Simulation summary

one-shot HSE06 on r2SCAN+rVV10 orbitals and geometries run on free-standing rutile (P42/mnm) TiO2(100) slab with 5 cation layers, bare (remark: not checked against measurements) finished: surface energy (mean of both faces) = 0.79 J/m²
harmonic transition-state theory on RPBE//rev-vdW-DF2 run on reaction Mo(cyclo[C(CHCH3)CHCHCHCHCH])(PhEt)* → Mo(PhEt)* + cyclo[C(CHCH3)CHCHCHCHCH]* on Mo(110), PhEt: ethylbenzene (remark: the barrier may be far too high, as the path may not begin at the reactant's lowest pose) finished: log10 of the forward rate coefficient in s⁻¹ at 200 °C = 11.6, log10 of the forward rate coefficient in s⁻¹ at 300 °C = 12.0, log10 of the forward rate coefficient in s⁻¹ at 400 °C = 12.2, log10 of the reverse rate constant in s⁻¹ at 300 °C, per site at unit coverages = 6.1
ωB97X-D3(BJ) run on gaseous SiCl3(NEtMe)⁺, doublet, cation of: trichloro(ethylmethylamino)silane finished: Hirshfeld charge of the silicon atom = 0.42 e, Hirshfeld atomic charge of each Cl = -0.01 e, Hirshfeld charge on the NEtMe ligand = 0.59 e, Hirshfeld spin population on the Si atom = 0.03, Hirshfeld spin population per Cl atom = 0.03, Hirshfeld spin population on the NEtMe ligand = 0.92
ωB97M-V//ωB97X-D3(BJ) run on metathesis reaction ReF6 + Al(CH3)3 → Re(CH3)F5 + Al(CH3)2F in the gas phase finished: Eckart tunneling correction factor for the highest transition state at 100 °C = 1, Eckart tunneling correction factor for the highest transition state at 200 °C = 1, Eckart tunneling correction factor for the highest transition state at 300 °C = 1, Eckart tunneling correction factor for the highest transition state at 400 °C = 1
transition-state theory on optB88-vdW//r2SCAN+rVV10 run on monoclinic ZrO2(-111), hydroxylated (4.5 bridging OH per nm²), reaction O-H* + MoO2Cl2 → O-MoO2Cl* + HCl at a full inhibitor layer of trimethoxy(propyl)silane (bound by Si(nPr)(OMe)3 + H* → SiC5H13O2* + CH4O; 2.3 per nm²), 1.33 nm² cell, gas at 10 Pa (remark: not checked against measurements; no saddle was found; other bonds change too; the products lie above the transition state; with estimated vibrations) finished: log10 of the net turnover frequency in s⁻¹ at 250 °C, neglecting competing reactions = -7.7, log10 of the net turnover frequency in s⁻¹ at 400 °C, neglecting competing reactions = -6.0, log10 of the net turnover frequency in s⁻¹ at 550 °C, neglecting competing reactions = -4.9
DD-r2SCAN run on α-quartz SiO2, Pd-for-Si substitution (PdSi), net spin 2 μB at charge 0 and 1 μB at charge -1, in a metastable form at charge 0 (remark: a lower state was found; such values missed their lab check) finished: vertical emission energy for radiative capture of an electron by the defect in charge state 0 = 5.43 eV, vertical excitation energy from the defect level to the CBM, initial charge state -1 = 7.66 eV, vertical emission energy for radiative capture of a hole by the defect in charge state -1 = 2.92 eV, optical ionization energy (vertical) for hole detrapping from charge 0 = 5.15 eV
B2GP-PLYP-D3(BJ)//ωB97X-D3(BJ) run on gas-phase dissociative ionization e⁻ + Si(OEt)3 → Si(OEt)2⁺ + OEt + 2 e⁻ (remark: not checked against measurements; a structure keeps a stray imaginary mode) finished: thermodynamic energy threshold E_thr at 0 K = 11.07 eV
PBE0-D3(BJ)//ωB97X-D3(BJ) run on dissociative (e,2e) reaction of gas-phase MoO2H2 leading to neutral MoO2H and the H⁺ ion (remark: not checked against measurements) finished: thermodynamic energy threshold E_thr at 0 K = 16.53 eV
r2SCAN+rVV10 run on one Li atom on free-standing monolayer h-BN with a 21.8° tilt boundary of pentagons and heptagons, with B-B bonds (remark: this method missed its lab check) finished: binding energy at the most stable site, relative to the free atom (positive = bound) = 0.87 eV, E_TS − E_free atom for penetration through the sheet = 1.73 eV, most favourable site energy per Li atom relative to bulk Li = 0.75 eV, transition-state energy for passing through the sheet, relative to bulk Li = 3.35 eV, energy relative to an adatom on the pristine sheet at its deepest site = -0.72 eV, energy of the penetration transition state referenced to the adatom on the pristine sheet = 1.88 eV
r²SCAN run on Si at the coincidence interface of Mo(110) with N-terminated wurtzite AlN(000-1), substituting on the most compressed Mo site, one solute atom per 0.84 nm², matched at 6:5 surface cells, rotated by 19.5°, AlN strained by 1.4% and -0.6% (remark: not checked against measurements; an idealized interface, with no sites tried inside the AlN) finished: segregation energy ΔE_seg from a bulk Mo substitutional site (negative if bound) = -0.07 eV
HSE06 on r2SCAN geometries run on a-In2O3, In atom (bonded to 5 O; to 6 O without the defect; 2.52 Å from the defect) at an O vacancy holding two H (charge +2; as one H on metal and a hydroxyl; the missing O was bonded to 4 In; nearest metals In at 1.9 Å, In at 2.2 Å, In at 2.3 Å, In at 2.5 Å and In at 3.7 Å) (remark: such values missed their lab check, which had only other elements; a learned potential made the glass) finished: ¹¹⁵In NQCC (C_Q) = -295 MHz
PBEsol on r2SCAN geometries run on an extra Ru atom in porous organosilicate glass (SiCOH) with two methyl groups to three Si, charge 0, mean over cells' lowest sites (remark: not checked against measurements; the glass is a bond-switching model) finished: incorporation energy with respect to bulk Ru = 4.40 eV, solution energy relative to an isolated Ru atom = -3.37 eV